Calculated properties

- PtIr (space group P-6m2, no. 187): BLYP resistivity times mean free path, ρλ (in the basal plane) 5.116 10⁻¹⁶ Ω m², resistivity times mean free path, ρλ (along c) 3.796 10⁻¹⁶ Ω m²
- ZnHgAs (space group F-43m, no. 216): DFT (PBEsol) (remark: without LO-TO splitting) highest zone-center phonon frequency 100 cm-1